Computed values

We ran LAK on r2SCAN geometries on an H atom (of a hydroxyl; nearest O at 0.964 and 3.07 Å; its O has Ga at 1.87 Å (which has 4 O), In at 2.21 Å (6 O)) at interstitial H (charge +1; as a hydroxyl; nearest metals Ga at 2.4 Å, In at 2.7 Å, Ga at 3.3 Å, Zn at 3.5 Å and Ga at 3.7 Å) in amorphous InGaZnO4 of low density (4.75 g/cm³) (remark: such values missed their lab check, which had only other elements; a learned potential made the glass) and found that its quadrupole coupling C_Q of ²H is 0.308 MHz and its field-gradient asymmetry η is 0.08. When an aluminum substitutional on silicon (Al$_{Si}$) in tetragonal HfSiO$_4$ (I4$_1$/amd) (charge 0, spin 1/2, about Cs symmetry, nucleus: Hf with 8 O at 2.05 to 2.29 Å, 2.2 Å from the atom with the most spin) is calculated with PBEsol on HSE06 geometries (remark: a lower, rearranged state exists; the isotropic part lacks core polarization), the isotropic ¹⁷⁷Hf hyperfine coupling a is -9.88 MHz and the axial ¹⁷⁷Hf hyperfine coupling b (A∥ = a + 2b) is -0.43 MHz. We ran r2SCAN ΔSCF on r2SCAN+rVV10 geometries on a Cl atom (in BCl; bonded to B) of the adsorbed product of the step O-H* + O-BCl2* → (O)2BCl* + HCl (earlier: BCl3 binds at O-H and loses Cl as HCl) on amorphous SiO2 with 4.1 OH per nm² (coverage 0.69 per nm²) (remark: not checked against measurements; one small patch, and a learned potential made the glass; the surface is metastable, as it has a lower form; the product may have lower forms) and found that its core-level Cl 2p3/2 binding-energy shift (relative to Cl bonded to B in gaseous BCl3) is -1.08 eV, its initial-state part of the Cl 2p3/2 shift (relative to Cl bonded to B in gaseous BCl3) is -0.63 eV and its final-state (screening) part of the Cl 2p3/2 shift (relative to Cl bonded to B in gaseous BCl3) is -0.45 eV. When wurtzite GaN with Sc on 58.3% of the cation sites (stress-free, one quasi-random Sc28Ga20N48 cell, uniform polarization reversal through the layered hexagonal structure) is calculated with DFT (LDA), the spontaneous polarization (half the charge switched along c) is 62.1 μC/cm². When an O vacancy holding one H (charge 0; as H on metal; the missing O was bonded to 3 Ga; nearest metals Ga at 1.8 Å, Ga at 1.9 Å, Ga at 2.1 Å, Ga at 3.1 Å and Ga at 3.3 Å) in a-Ga$_2$O$_3$ is calculated with LAK on r2SCAN geometries (remark: not checked against measurements; a learned potential made the glass; this form is never the stable one in HSE06), the standard deviation of the whole ESR pattern from In, Ga and H hyperfine splittings is 108.0 mT, the standard deviation of the whole ESR pattern from In, Ga and H hyperfine splittings (without the nucleus that adds most) is 46.8 mT and the participation ratio of the spin (as a share of a cell of about 180 atoms) is 0.041. We ran B2GP-PLYP-D3(BJ)//ωB97X-D3(BJ) on the gas-phase ion-pair formation e⁻ + Ru(iPrCp)2 → Ru(iPrCp)⁺ + iPrCp⁻ + e⁻ (remark: not checked against measurements) and found that its thermochemical threshold energy at 0 K is 9.97 eV. When Ir2Al9 (P21/c) (r2SCAN structure, axes a < b < c) is calculated with DFT-HSE06, the product ρλ of resistivity and mean free path (constant mean free path, from the conductivity's mean over directions) is 31.1 ×10⁻¹⁶ Ω m². When a freestanding 2H-phase MoS$_2$ monolayer with one S atom replaced by Cl under 2% in-plane biaxial tension is calculated with r2SCAN+rVV10 + spin-orbit coupling (remark: such values missed their lab check), the transition level above valence band (+1/0) is 0.83 eV, the transition level below conduction band (+1/0) is 0.46 eV and the transition level relative to the vacuum level (+1/0) is -5.19 eV.